GGA-PBE run on AlHf4N3 [P63/mmc, #194], +1.5% biaxial (0001) strain at constant perpendicular cell length finished: average DOS within approximately ±0.4 eV of the Fermi level = 0.251 states/eV per atom, strain energy Es = 8.542 meV per atom, average in-plane stress (tensile positive) = 6.672 GPa
GGA-PBE run on BVO4 [I-4], at 2 GPa (remark: doubtful) finished: mh* (harmonic average over directions) = 2.666 mₑ
PBE+U run on fresnoite V3K2O8 finished: volume per atom = 17 Å³ per atom
WC run on MoReS3Se [P-6m2], +1% biaxial strain in the (0001) plane finished: average DOS within approximately ±0.4 eV of the Fermi level = 0.423 states/eV per atom
GGA-PBE run on BiNbSe4, sheet, +1.5% uniaxial strain in its plane, at right angles to a shortest lattice vector finished: strain energy Es = 1.810 meV per atom, in-plane uniaxial stress (+ tensile, − compressive) = 0.869 N/m
PBE0 run on pseudocubic In2CdSe4, uniaxial strain ε = -3.6% along [100] finished: theoretical Eg^dir = 2.465 eV [lab value: unstrained In2CdSe4 (α, P-42m): smallest direct gap = 1.64 eV (optical absorption)]
GW (G0W0@PBEsol) run on beta-NaS, ε_biax = +3% in the (0001) plane finished: theoretical bandgap = 2.9 eV
r²SCAN run on GaAlN2 [P4/mmm, #123], constrained to the ScGaN2 lattice finished: theoretical Eg^dir = 1.329 eV